Calculated properties

| formula | space group | case | theory | remark | result |
|---|---|---|---|---|---|
| hexagonal TiNbCAs | P63mc | neutral As interstitial, 32-atom cell, from the pure elements | DFT (PBEsol) | - | formation energy 5.7 eV |
| monoclinic Ac4CuAg3O4SeS3 | Cm | - | DFT (PBEsol) | - | average electron effective mass 0.23 m_0 |
| TiTaNiAu | P4mm | (110) surface, 9.0 Å film | HISS | - | average DOS within approximately ±0.2 eV of the Fermi level 0.489 states/eV per atom |
| triclinic TiHf2NbO8 | P1 | neutral Hf vacancy defect (site 2 of 2), 36-atom cell, from the pure elements | DFT (PBEsol) | doubtful | formation energy 6.5 eV |
| tetragonal zinc silicate | I-42d | Mn replacing Si, 1 in 4 | DFT (r2SCAN) | - | total magnetic moment per cell 2.999 Bohr magnetons; maximum local spin moment 2.752 Bohr magnetons |
| NbPtS2Se2 | Pm | sheet, 1 layer | rVV10 | - | ΔEf -0.5 eV/atom |
| orthorhombic BTO | Amm2 | In replacing Ti, 1 in 8 | AM05 | doubtful: the moment doesn't fit the electron count, so bands are partly filled on this k-mesh | total magnetic moment per cell 0.555 Bohr magnetons; maximum local spin moment 0.030 Bohr magnetons |
| cubic NaSrAs | F-43m | - | SOGGA | - | Hill-averaged Poisson ratio 0.269; vL (polycrystal) 4.023 km s⁻¹; shear sound speed (polycrystalline) 2.261 km s⁻¹; Debye temperature from elastic wave velocities 240.5 K |
| monoclinic ordered Hf0.5Zr1.5S3 | C2/m | Se replacing S (site 2 of 2), 1 in 18 | DFT (r2SCAN) | doubtful: the cells may differ in a second way, such as a distortion that only some of them made, so their differences needn't come from the stated change | average DOS within approximately ±0.4 eV of the Fermi level 0.337 states/eV per atom |
| MgAu4Zn2Al | R-3m | - | PET-OMat-S (machine-learned potential) | - | elastic stiffness coefficient c44 9.21 GPa; Hill-averaged Poisson ratio 0.428; vL (polycrystal) 3.116 km s⁻¹; shear sound speed (polycrystalline) 1.104 km s⁻¹; Debye temperature from elastic wave velocities 146.0 K |
| tetragonal FeNi6Ge | P4/mmm | neutral Ni vacancy defect (next to 4 Fe and 8 Ni), 32-atom cell, from the pure elements | MACE-MPA-0 (machine-learned potential) | - | formation energy 1.9 eV |
| rhombohedral YAgAl4Ge2(11-20) | R-3m | 6.3 Å film | DFT (r2SCAN) | - | surface formation energy 1.1 J/m2 |
| monoclinic In2Hf2O7 | C2/m | - | hybrid DFT (HSE06) | - | calculated bandgap 4.3 eV |
| tetragonal BaMgCu(1 0 0) | P4/nmm | 4.3 Å film | DFT (r2SCAN) | - | mean nearest-neighbor separation 2.819 Å; film thickness measured between the outermost atomic centers 2.564 Å; shortest interatomic contact 2.662 Å |
| orthorhombic PrAuAl | Pnma | - | DFT (PBEsol) | - | volume per atom 21 Å3/atom |
| LaRh2CoGa4 | R-3m | - | SevenNet-0 (machine-learned potential) | - | lowest q = 0 optical phonon frequency ν_opt (minus sign if imaginary) 64.22 cm^-1 |